Calculated properties

Task: estimate the DFT (PBEsol) result for Li$_3$Si$_2$ [P4/mbm].
Answer: ρ$_{calc}$ 1.674 g/cm3, average nearest-neighbour interatomic distance 2.514 Å, lattice constant a 7.304 Å, c 2.863 Å and average distance between Li and its 4 nearest neighbours 2.699 Å

Task: estimate the PBE+D3(BJ) result for Hf$_2$ZrTiTe$_8$ [P2/m].
Answer: ρ$_{calc}$ 7.638 g/cm3, average nearest-neighbour interatomic distance 2.828 Å, lattice constant a 6.655 Å, cell length b 3.831 Å, c 12.94 Å and β (conventional cell) 90.16 deg

Task: estimate the DFT (PBEsol) result for YAlO$_3$ [R-3c].
Answer: ρ$_{calc}$ 5.417 g/cm3, average nearest-neighbour interatomic distance 1.956 Å, lattice constant a 5.257 Å, c 12.60 Å and average distance between Y and its 12 nearest neighbours 2.625 Å
As measured, YAlO3 (orthorhombic, Pnma) has a density of 5.35 g/cm³ (single crystal, undoped).

Q: What does DFT (PBEsol) give for PtPdNi$_2$SiGe$_3$ [Pm]?
A: The ρ$_{calc}$ is 9.656 g/cm3, the average nearest-neighbour interatomic distance is 2.370 Å, the lattice constant a is 5.424 Å, the cell length b is 3.521 Å, the c is 5.987 Å and the β (conventional cell) is 90.33 deg.